Q: What does r2SCAN meta-GGA give for the (211) surface of YInAl2O6 [Pmn21]?
A: The surface energy σ is 1.54 J/m^2.